## diffusion of the interstitial H along the Σ5 (210)[001] symmetric tilt grain boundary in CsCl-type NiAl
RPBE results
remark: not checked against measurements
defect segregation energy, E_seg, from the NiAl bulk to the boundary (negative for attraction): -0.62 eV

## diamond cubic Si, boron on a lattice site complexed with platinum on a lattice site, charge 0, spin 1/2, about C3v symmetry, nucleus: Si with 4 Si at 2.35 to 2.38 Å, 7.83 Å from the atom with the most spin, mean of 3 alike
r2SCAN on HSE06 geometries results
Voronoi atomic spin population ρ: 0.010 electrons